H at an interstitial site in GaNaGeO₄ [R3] was studied in derived from HSE06, and from the study of a defect (r²SCAN, against HSE06's band edges, with one trapped carrier's self-interaction removed), and from the study of a defect (r²SCAN, against HSE06's band edges), where its H⁺ formation energy at the hydrogen donor level equals 1.66 eV.